Task: estimate the hybrid DFT (HSE06) result for Mn_Sn in cassiterite (SnO2) (charge state +1, spin S = 2, roughly C2v local symmetry).
Answer: total manganese spin population 2.96 electrons, total oxygen spin population 1.03 electrons and total tin spin population 0.01 electrons